Simulation summary

## SiH₄ on unpassivated amorphous Al₂O₃, coverage 0.90 × 10¹⁴ cm⁻², molecular state
r2SCAN+rVV10 results
remark: one small patch, and a learned potential made the glass; at best metastable, as a reacted form is lower in r2SCAN+rVV10
deformation energy of the surface: 0.10 eV
deformation energy of the adsorbate: 0.04 eV
interaction energy of the deformed adsorbate and surface: -0.54 eV
nonlocal dispersion term of the adsorption energy: -0.16 eV
zero-point energy change on adsorption: 0.06 eV
highest harmonic wavenumber of the adsorbate: 2295 cm-1

## H2O adsorbed on α-cristobalite SiO2(101) with 4.9 Cl per nm², coverage 0.61 per nm², intact
r2SCAN+rVV10 results
deformation energy of the surface: 0.05 eV
deformation energy of the adsorbate: 0.01 eV
interaction energy of the deformed adsorbate and surface: -0.35 eV
nonlocal dispersion term of the adsorption energy: -0.12 eV
zero-point energy change on adsorption: 0.05 eV
highest harmonic wavenumber of the adsorbate: 3886 cm-1

## SiH3(NiPr2) adsorbed on Si(111), with one CH3 on each top Si atom, coverage 0.87 per nm², intact
r2SCAN+rVV10 results
deformation energy of the surface: 0.00 eV
deformation energy of the adsorbate: 0.00 eV
interaction energy of the deformed adsorbate and surface: -0.42 eV
nonlocal dispersion term of the adsorption energy: -0.32 eV

## tricarbonyl(2,3-dimethylbutadiene)ruthenium adsorbed on hydroxylated monoclinic HfO2(-111), with 2.3 terminal OH and 2.3 bridging OH per nm², coverage 0.76 per nm², intact
r2SCAN+rVV10 results
deformation energy of the surface: 0.12 eV
deformation energy of the adsorbate: 0.05 eV
interaction energy of the deformed adsorbate and surface: -1.29 eV
nonlocal dispersion term of the adsorption energy: -0.61 eV